1. Ir(CH2CHCH2)3* → Ir(CH2CHCH2)2(CH2CHCH)* + H* on Ir(111) precovered with 7.4 O/nm², supercell area of 1.61 nm²: harmonic transition-state theory on RPBE//rev-vdW-DF2 (remark: the barrier may be too low, as DFT didn't follow the whole path; may be too fast, as any rise to the separated fragments isn't counted; the reactant is unbound in this method, so this means little) log10(k1/s⁻¹), forward step, T = 200 °C 3.5, log10(k1/s⁻¹), forward step, T = 300 °C 5.2, log10(k1/s⁻¹), forward step, T = 400 °C 6.4
2. CH3CH2OH* → CH3CH2O* + H* on Mo(110) precovered with 5.3 I/nm², supercell area of 1.12 nm²: harmonic transition-state theory on r2SCAN+rVV10//rev-vdW-DF2 (remark: the same calculation in rev-vdW-DF2 missed its lab check on clean surfaces' barriers; the layer rearranges into a higher form than its reference, and a lower one may exist) log10(k1/s⁻¹), forward step, T = 200 °C 8.8, log10(k1/s⁻¹), forward step, T = 300 °C 9.5, log10(k1/s⁻¹), forward step, T = 400 °C 10.0, log10 of the site-normalized backward rate constant in s⁻¹ at unit coverages, 300 °C 0.6
3. RhO(chd)* → RhO* + chd* on the Rh(100) surface, chd: 1,3-cyclohexadiene: harmonic transition-state theory on RPBE//rev-vdW-DF2 log10(k1/s⁻¹), forward step, T = 200 °C 6.2, log10(k1/s⁻¹), forward step, T = 300 °C 7.3, log10(k1/s⁻¹), forward step, T = 400 °C 8.1, log10 of the site-normalized backward rate constant in s⁻¹ at unit coverages, 300 °C 7.7
4. reaction Ru(CH3)(Cp)* → Ru(Cp)* + CH3* on Ru(0001): harmonic transition-state theory on r2SCAN+rVV10//rev-vdW-DF2 (remark: the same calculation in rev-vdW-DF2 missed its lab check on barriers; an adsorbate's ring lies on the surface, and has nearly left its metal; the barrier may be far too high, as the top wasn't joined to the reactant; no saddle, as the path falls straight to the products) log10(k1/s⁻¹), forward step, T = 200 °C 8.1, log10(k1/s⁻¹), forward step, T = 300 °C 8.8, log10(k1/s⁻¹), forward step, T = 400 °C 9.3